First-principles data

monoclinic SSe5Sn3 (Cm), sheet, 1 layer
functional: r2SCAN+D3(BJ)
remark: doubtful
electron affinity: 5.16 eV

triclinic GeLuO7SiY (P1)
functional: SevenNet-l3i5 (machine-learned potential)
bulk modulus: 133 GPa